Calculated properties

Compound & Space group & System & Theory & Remark & Theoretical E_gap [eV] \\
\hline
TaW4Cr4 & I4/mmm & at 12 GPa & r2SCAN+rVV10 & - & 0.0 \\
In3AlP2Sb2 & No. 115 & - & evGW0@r2SCAN & - & 0.9 \\
monoclinic indium orthoniobate & - & +1.5% strain along the [010] axis, no transverse cell relaxation & evGW@r2SCAN & - & 5.3 \\
TaW2Ti4Nb2 & No. 12 & - & DFT-HSE06 & - & 0.0 \\
Ag2HfSeO6 & No. 225 & with the lattice vectors of Ag2HfTeO6 & GW (G₀W₀@HSE06) & - & 2.7 \\
AgAu2InSn2 & No. 115 & - & TM & - & 0.0 \\
TaIr2Al5 & I4/mmm & - & MS-PBEl & - & 0.0 \\
PuIn2 & P6/mmm & - & rev-vdW-DF2 & not the ground state & 0.0 \\